r²SCAN gives Cs2PbCdBr3Cl3 in Pmmm, #47 (remark: doubtful: the cell and its end members may not have kept one structure) an energy of mixing from Cs2PbCdBr6 and Cs2PbCdCl6 in the P4/mmm structure of -2.415 meV/atom.